First-principles data

When Sr8PtAg2 [C2/m] is calculated with DFT-r2SCAN, the principal EFG component V_zz at the Pt site is -6.18 ×10²¹ V/m² and the Pt quadrupolar asymmetry parameter η_Q is 0.68.
When Ti3NiIr2Zn2Al [Amm2] is calculated with DFT-r2SCAN, the principal EFG component V_zz at the Ir site is 9.12 ×10²¹ V/m² and the Ir quadrupolar asymmetry parameter η_Q is 0.22.
We ran DFT-r2SCAN on YNi2IrB [P4/mmm] and found that its principal EFG component V_zz at the Ir site is -26.2 ×10²¹ V/m², its Ir quadrupolar asymmetry parameter η_Q is 0.00, its Ir quadrupolar coupling constant C_Q (absolute value) is 516 MHz and its Ir NQR frequency ν_NQR (highest line) is 258 MHz.
When tetragonal Fe2IrPt9 [P4/mmm] is calculated with DFT-r2SCAN, the principal EFG component V_zz at the Ir site is 4.87 ×10²¹ V/m², the Ir quadrupolar asymmetry parameter η_Q is 0.01, the Ir quadrupolar coupling constant C_Q (absolute value) is 96.0 MHz and the Ir NQR frequency ν_NQR (highest line) is 48.0 MHz.
We ran DFT-r2SCAN on HT-TiPtGe [Pnma] and found that its principal EFG component V_zz at the Pt site is -3.38 ×10²¹ V/m² and its Pt quadrupolar asymmetry parameter η_Q is 0.28.
We ran r2SCAN+rVV10 on monoclinic Ca2IrSb2 [C2/m] and found that its principal EFG component V_zz at the Ir site is 11.9 ×10²¹ V/m², its Ir quadrupolar asymmetry parameter η_Q is 0.20, its Ir quadrupolar coupling constant C_Q (absolute value) is 235 MHz and its Ir NQR frequency ν_NQR (highest line) is 118 MHz.
When monoclinic NaAuSnTe2 [P2/c] is calculated with r2SCAN+rVV10, the principal EFG component V_zz at the Au site is 30.7 ×10²¹ V/m² and the Au quadrupolar asymmetry parameter η_Q is 0.80.
We ran DFT-r2SCAN on YIrAl4Si2 [P4/mmm] and found that its principal EFG component V_zz at the Ir site is 12.5 ×10²¹ V/m², its Ir quadrupolar asymmetry parameter η_Q is 0.00, its Ir quadrupolar coupling constant C_Q (absolute value) is 246 MHz and its Ir NQR frequency ν_NQR (highest line) is 123 MHz.
We ran DFT-r2SCAN on orthorhombic Ba6Au2As [Pnnm] and found that its principal EFG component V_zz at the Au site is 7.22 ×10²¹ V/m², its Au quadrupolar asymmetry parameter η_Q is 0.04, its Au quadrupolar coupling constant C_Q (absolute value) is 95.5 MHz and its Au NQR frequency ν_NQR (highest line) is 47.7 MHz.
When La4PtZn3 [P4/mmm] is calculated with DFT-r2SCAN, the principal EFG component V_zz at the Pt site is -6.25 ×10²¹ V/m² and the Pt quadrupolar asymmetry parameter η_Q is 0.00.
We ran r2SCAN+rVV10 on monoclinic AuOsBr6 [C2/m] and found that its principal EFG component V_zz at the Au site is 8.06 ×10²¹ V/m², its Au quadrupolar asymmetry parameter η_Q is 0.95, its Au quadrupolar coupling constant C_Q (absolute value) is 107 MHz, its Au NQR frequency ν_NQR (highest line) is 60.8 MHz, its principal EFG component V_zz at the Os site is 12.8 ×10²¹ V/m² and its Os quadrupolar asymmetry parameter η_Q is 0.26.
When triclinic Pd5Pt5Au2 [P-1] is calculated with DFT-r2SCAN, the principal EFG component V_zz at the Au site is -1.66 ×10²¹ V/m², the Au quadrupolar asymmetry parameter η_Q is 0.83, the Au quadrupolar coupling constant C_Q (absolute value) is 22.0 MHz and the Au NQR frequency ν_NQR (highest line) is 12.2 MHz.
We ran DFT-r2SCAN on tetragonal RhIrIn2 [P4/mmm] and found that its principal EFG component V_zz at the Ir site is -2.07 ×10²¹ V/m², its Ir quadrupolar asymmetry parameter η_Q is 0.00, its Ir quadrupolar coupling constant C_Q (absolute value) is 40.9 MHz and its Ir NQR frequency ν_NQR (highest line) is 20.4 MHz.
We ran DFT-r2SCAN on monoclinic PtAuF6 [C2/c] and found that its principal EFG component V_zz at the Au site is 31.9 ×10²¹ V/m², its Au quadrupolar asymmetry parameter η_Q is 0.57, its Au quadrupolar coupling constant C_Q (absolute value) is 421 MHz and its Au NQR frequency ν_NQR (highest line) is 222 MHz.
When tetragonal HfPtAu [I4mm] is calculated with DFT-r2SCAN, the principal EFG component V_zz at the Au site is -18.0 ×10²¹ V/m², the Au quadrupolar asymmetry parameter η_Q is 0.00, the Au quadrupolar coupling constant C_Q (absolute value) is 238 MHz and the Au NQR frequency ν_NQR (highest line) is 119 MHz.
When tetragonal Ti2VPtC [P4/mmm] is calculated with DFT-r2SCAN, the principal EFG component V_zz at the Pt site is 9.14 ×10²¹ V/m² and the Pt quadrupolar asymmetry parameter η_Q is 0.00.
When monoclinic Ba6In2P [P2_1/c] is calculated with DFT-r2SCAN, the principal EFG component V_zz at the In site is 8.70 ×10²¹ V/m², the In quadrupolar asymmetry parameter η_Q is 0.47, the In quadrupolar coupling constant C_Q (absolute value) is 162 MHz, the In NQR frequency ν_NQR (highest line) is 26.6 MHz, the principal EFG component V_zz at the P site is -0.89 ×10²¹ V/m² and the P quadrupolar asymmetry parameter η_Q is 0.40.
We ran DFT-r2SCAN on tetragonal Mg2PdAgAu4 [P4/mmm] and found that its principal EFG component V_zz at the Au site is 6.71 ×10²¹ V/m², its Au quadrupolar asymmetry parameter η_Q is 0.94, its Au quadrupolar coupling constant C_Q (absolute value) is 88.8 MHz and its Au NQR frequency ν_NQR (highest line) is 50.5 MHz.
We ran r2SCAN+rVV10 on orthorhombic CsBeAuS2 [Cmme] and found that its principal EFG component V_zz at the Au site is -43.6 ×10²¹ V/m², its Au quadrupolar asymmetry parameter η_Q is 0.92, its Au quadrupolar coupling constant C_Q (absolute value) is 577 MHz and its Au NQR frequency ν_NQR (highest line) is 326 MHz.
When tetragonal La2AuAl7 [P4mm] is calculated with DFT-r2SCAN, the principal EFG component V_zz at the Au site is 1.17 ×10²¹ V/m², the Au quadrupolar asymmetry parameter η_Q is 0.00, the Au quadrupolar coupling constant C_Q (absolute value) is 15.5 MHz and the Au NQR frequency ν_NQR (highest line) is 7.73 MHz.
We ran DFT-r2SCAN on tetragonal TaIr2Cu [I4/mmm] and found that its principal EFG component V_zz at the Ir site is 16.2 ×10²¹ V/m² and its Ir quadrupolar asymmetry parameter η_Q is 0.00.
We ran DFT-r2SCAN on orthorhombic potassium hyperoxide [Immm] and found that its principal EFG component V_zz at the K site is 0.86 ×10²¹ V/m², its K quadrupolar asymmetry parameter η_Q is 0.29, its K quadrupolar coupling constant C_Q (absolute value) is 1.25 MHz, its K NQR frequency ν_NQR (highest line) is 0.636 MHz, its principal EFG component V_zz at the O site is -23.7 ×10²¹ V/m² and its O quadrupolar asymmetry parameter η_Q is 0.90.
We ran DFT-r2SCAN on orthorhombic NiPt6Zn5 [Immm] and found that its principal EFG component V_zz at the Ni site is -4.49 ×10²¹ V/m², its Ni quadrupolar asymmetry parameter η_Q is 0.92, its Ni quadrupolar coupling constant C_Q (absolute value) is 17.6 MHz and its Ni NQR frequency ν_NQR (highest line) is 9.97 MHz.
When trigonal MgIrTlH6 [P312] is calculated with DFT-r2SCAN, the principal EFG component V_zz at the Ir site is 5.55 ×10²¹ V/m² and the Ir quadrupolar asymmetry parameter η_Q is 0.00.
When monoclinic Y4AuPSe2 [P2/m] is calculated with DFT-r2SCAN, the principal EFG component V_zz at the Au site is 16.3 ×10²¹ V/m², the Au quadrupolar asymmetry parameter η_Q is 0.49, the Au quadrupolar coupling constant C_Q (absolute value) is 215 MHz and the Au NQR frequency ν_NQR (highest line) is 112 MHz.
We ran r2SCAN+rVV10 on trigonal HgGaSeCl [P3m1] and found that its principal EFG component V_zz at the Hg site is 1.91 ×10²¹ V/m², its Hg quadrupolar asymmetry parameter η_Q is 0.00, its Hg quadrupolar coupling constant C_Q (absolute value) is 17.9 MHz and its Hg NQR frequency ν_NQR (highest line) is 8.93 MHz.
We ran DFT-r2SCAN on orthorhombic Mg8AuGa2 [Immm] and found that its principal EFG component V_zz at the Au site is -7.39 ×10²¹ V/m², its Au quadrupolar asymmetry parameter η_Q is 0.63, its Au quadrupolar coupling constant C_Q (absolute value) is 97.7 MHz and its Au NQR frequency ν_NQR (highest line) is 52.0 MHz.
We ran DFT-r2SCAN on YIrPdGe2 [I-4m2] and found that its principal EFG component V_zz at the Ir site is -10.1 ×10²¹ V/m², its Ir quadrupolar asymmetry parameter η_Q is 0.00, its Ir quadrupolar coupling constant C_Q (absolute value) is 199 MHz and its Ir NQR frequency ν_NQR (highest line) is 99.5 MHz.
When monoclinic Ba2Pt2Au [C2/c] is calculated with DFT-r2SCAN, the principal EFG component V_zz at the Pt site is 34.5 ×10²¹ V/m² and the Pt quadrupolar asymmetry parameter η_Q is 0.74.
When trigonal KMgIrCl6 [P-31c] is calculated with r2SCAN+rVV10, the principal EFG component V_zz at the Ir site is 0.99 ×10²¹ V/m², the Ir quadrupolar asymmetry parameter η_Q is 0.00, the Ir quadrupolar coupling constant C_Q (absolute value) is 19.6 MHz and the Ir NQR frequency ν_NQR (highest line) is 9.78 MHz.
We ran DFT-r2SCAN on monoclinic RbAu2In2 [C2/m] and found that its principal EFG component V_zz at the Au site is 27.1 ×10²¹ V/m² and its Au quadrupolar asymmetry parameter η_Q is 0.05.
We ran DFT-r2SCAN on orthorhombic EuPaIr2 [Pmmn] and found that its principal EFG component V_zz at the Ir site is -40.6 ×10²¹ V/m² and its Ir quadrupolar asymmetry parameter η_Q is 0.08.